DFT results

Compound  Symmetry  Case  Functional  Remark  Defect formation energy [eV]
GeSi3O8  P2/m  neutral Si vacancy (site 1 of 2), 48-atom cell, from the pure elements  MACE-MPA-0 (machine-learned potential)  -  13.16
wurtzite AlP  -  neutral vacant P site (Va(P)), 36-atom cell, Al-rich  PET-OMat-S (machine-learned potential)  -  2.60
Ge1 O8 Ti3  P2/m  neutral vacant Ti site (Va(Ti)) (site 2 of 2), 48-atom cell, from the pure elements  rev-vdW-DF2  doubtful: it includes the strain energy of another functional's geometry  14.54
Al2 N5 Sc2 Y1  C2/m  neutral vacant Sc site (Va(Sc)), 30-atom cell, from the pure elements  PBE  -  8.38
Cr1 Mo1 S4  P-6m2  neutral vacant S site (Va(S)) (next to 3 Cr), 24-atom cell, from the pure elements  LDA  doubtful: it includes the strain energy of another functional's geometry  2.81
W3MoS7Se  P3m1  neutral Se vacancy, 48-atom cell, from the pure elements  PBE+D3(BJ)  -  2.69
Ge3 Ti5  P63/mcm  neutral interstitial C (C(i)), 32-atom cell, Ti-rich  PBEsol  -  -2.22
HfTa2NbC4  C2/m  neutral Nb-on-Ta antisite, 32-atom cell, from the pure elements  PET-OMat-S (machine-learned potential)  -  0.27
Al5 W1  P6322  neutral vacant Al site (Va(Al)) (site 2 of 3), 36-atom cell, Al-rich  PBE  -  1.98
Al2 In1 Sb3  P1  neutral vacant In site (Va(In)) (site 2 of 2), 24-atom cell, from the pure elements  SCAN  doubtful: it includes the strain energy of another functional's geometry  2.79
Mg2 S3 Te3 Zn4  P3m1  neutral vacant Te site (Va(Te)) (site 3 of 3), 36-atom cell, from the pure elements  PBEsol  -  2.92
rock-salt LaAs  -  neutral interstitial O (O(i)), 32-atom cell, La-rich  r2SCAN  -  -2.30
Hf1 S4 Ti1  Pc  neutral antisite Hf on the Ti sublattice (Hf(Ti)), 24-atom cell, from the pure elements  r2SCAN  doubtful: it includes the strain energy of another functional's geometry  -1.19
Al4 S1 Se2 Te1  P3m1  neutral vacant S site (Va(S)), 32-atom cell, from the pure elements  LDA  doubtful: it includes the strain energy of another functional's geometry  4.25
Ga2 In1 N3  P3m1  neutral vacant N site (Va(N)) (site 3 of 6), 36-atom cell, from the pure elements  PBEsol  -  1.44
Au1 Ga1 Ge1 Te4  I-4  neutral vacant Ge site (Va(Ge)), 35-atom cell, from the pure elements  PBE  -  1.90
In2GaAlO6  P-6m2  neutral Ga-on-In antisite, 30-atom cell, from the pure elements  PBE  -  -0.36
C1 Hf1 N3 Ti3  P4/mmm  neutral antisite Hf on the Ti sublattice (Hf(Ti)) (next to 6 N), 32-atom cell, from the pure elements  PBE  -  -0.20
C1 Se1 Ti1 Zr1  R3m  neutral Zr self-interstitial (Zr(i)), 28-atom cell, from the pure elements  PET-OMat-S (machine-learned potential)  -  5.71
Al1 As6 In5  P3m1  neutral vacant As site (Va(As)) (site 3 of 6), 36-atom cell, from the pure elements  MACE-MPA-0 (machine-learned potential)  -  2.79
H5 K3 Zn1  I4/mcm  neutral vacant Zn site (Va(Zn)), 36-atom cell, from the pure elements  PBE  doubtful: it includes the strain energy of another functional's geometry  3.70
Ge1 Si1  Cm  neutral vacant Si site (Va(Si)) (next to 1 Ge and 3 Si), 36-atom cell, Ge-rich  rev-vdW-DF2  doubtful: it includes the strain energy of another functional's geometry  2.47
body-centered cubic Au  -  neutral interstitial O (O(i)), 32-atom cell, from the pure elements  PBE  doubtful  1.70
Bi1 In1 Se3  -  neutral vacant Se site (Va(Se)) (next to 3 Bi and 3 In) in a sheet, 35-atom cell, from the pure elements  MACE-MPA-0 (machine-learned potential)  -  1.46
C1 Hf4 N4 Zr1  Cm  neutral vacant N site (Va(N)) (site 3 of 4), 30-atom cell, from the pure elements  PBEsol  -  3.53
Li1 Na2 O6 Rh3  C2/m  neutral vacant Na site (Va(Na)), 36-atom cell, from the pure elements  MACE-MPA-0 (machine-learned potential)  -  1.83
Mg2GeSiO6  R3  neutral O vacancy (site 2 of 2), 40-atom cell, from the pure elements  MS2  doubtful: it includes the strain energy of another functional's geometry  5.21
Cd2 Se1 Te1  R3m  neutral antisite Te on the Se sublattice (Te(Se)), 28-atom cell, from the pure elements  PET-OMat-S+D3(BJ) (machine-learned potential)  -  0.34
Al6 Nb1 Ta1  Cmmm  neutral antisite Ta on the Al sublattice (Ta(Al)) (site 2 of 3), 32-atom cell, from the pure elements  r2SCAN  -  1.76
Mo1 Se3 Te1 W1  P3m1  neutral antisite Se on the Mo sublattice (Se(Mo)), 24-atom cell, from the pure elements  r²SCAN+rVV10  doubtful: it includes the strain energy of another functional's geometry  5.07
Cu4 Li1 Y1  F-43m  neutral interstitial O (O(i)), 24-atom cell, from the pure elements  PBEsol  -  -2.94
antifluorite Rb2Te  -  neutral vacant Te site (Va(Te)), 24-atom cell, Te-rich  PBE  doubtful: it includes the strain energy of another functional's geometry  3.66